HBr on the (110) surface of tungsten was studied in detailed balance with unit sticking on rev-vdW-DF2 (remark: this method missed its lab check on binding energies), where its log10 k_des (s⁻¹) at 200 °C equals 10.1, its log10 k_des (s⁻¹) at 300 °C equals 10.8 and its log10 k_des (s⁻¹) at 400 °C equals 11.3.
PbOCl⁻(g) → PbCl⁻(g) + O(g) was studied in ωB97M-V//ωB97X-D3(BJ) (remark: not checked against measurements), where its ΔE of dissociation at 0 K equals 4.41 eV.